First-principles data

* Pd3Te2 in Cmcm, (100) surface, 7.8 Å film: r²SCAN+SOC (remark: doubtful: it includes the strain energy of another functional's geometry) surface energy per unit area 0.57 J/m^2